| formula | space group | case | theory | result |
|---|---|---|---|---|
| CuZrNS | R-3m | element: Cu, temperature: 600, vacancies: 4 | PET-MAD corrected by r2SCAN, by classical dynamics | log10 of Cu's tracer diffusion coefficient (or its upper limit) at 600 K with 4% of its sites empty, in dynamics under a potential corrected by DFT -5.40 cm²/s |
| PbO | P213 | - | DD-r2SCANH with spin-orbit coupling | excess of the least direct gap over the band gap by DD-r2SCANH 0.02 eV |